DFT results

With DFT-PBEsol, we obtain for a (010)-oriented monoclinic Zr2Ta3Si4 surface [P21/c] (slab thickness = 3.4 Å) a surface formation energy of 2.73 J m-2.